DFT results

With r²SCAN, we obtain for BeLiN (space group P4/nmm) (remark: without LO-TO splitting) a maximum zone-center phonon frequency (no LO-TO splitting) of 911 cm-1.